## α-cristobalite SiO$_{2}$(101) surface with 4.9 single silanol groups per nm², C atom (in C4H12N, which has no bond to the surface; bonded to 3 H and C; one of 2 alike) of reacted HNEt2 (turned into C4H12N (with H from the slab, with no bond to the surface)), adsorbate coverage of 0.61 per nm²
r²SCAN+rVV10 results
remark: other products may be lower
C–H bond length: 1.09 Å
bond distance R(C–C): 1.51 Å
height along the surface normal, measured from the adsorbate-free slab's topmost heavy atom: 1.7 Å